At the DFT-r2SCAN level, zinc gallate (I41/amd) shows a lattice constant a of 5.903 Å and a lattice constant c of 8.347 Å.
At the DFT-r2SCAN level, Li(Ag) (next to 8 Ag and 4 Zn) in Ag4Zn (C2/m) (1 of 28 replaced) shows a substitution energy of -0.46 eV.
According to DFT-r2SCAN, Cd substituting for Pd in Hf2PdCu2 (P4/mbm) (1 in 6) has a lattice constant a of 6.886 Å, a lattice constant c of 3.462 Å, a mean distance from the doped site to its 4 nearest neighbours of 2.721 Å and a change in volume per atom of 1.194 %.
According to DFT-r2SCAN, Pb(Al) in Ti5NbAl2C4 (P-3m1) (25% Pb-doped) has a lattice constant a of 3.114 Å, a lattice constant c of 18.73 Å, a mean distance from the doped site to its 12 nearest neighbours of 3.068 Å and a change in volume per atom of 1.980 %.